DFT results

With revPBE, we obtain for w-BN (space group P63mc) (-2.4% uniaxial strain along [1-100]) an electron effective mass of 0.42 m_e. With PBE, we obtain for Cd4SbB3O10 (space group Cm) an electron effective mass of 0.89 m_e. With PBEsol, we obtain for InGaAlN3 (space group P3m1) an electron effective mass of 0.13 m_e. With PBE, we obtain for YScGaN3 (space group C2/m) an electron effective mass of 0.40 m_e. Calculations on ordered SrHf0.5Zr0.5O3 (space group P21/c) (ε_biax = +0.8% in the (001) plane) with PBE yield an electron effective mass of 0.68 m_e. Calculations on rutile SnO2 with PBEsol yield an electron effective mass of 0.18 m_e. In experiments on it, the electron mass is 0.3 m_e (density-of-states). Calculations on BaMgTi2O6 (space group Pmm2) with PBEsol (remark: doubtful) yield an electron effective mass of 0.99 m_e. With PBE+D3(BJ), we obtain for HfSnCl8 (space group P2) (under uniaxial strain of -4.5% in the [100] direction) (remark: doubtful) an electron effective mass of 3.42 m_e.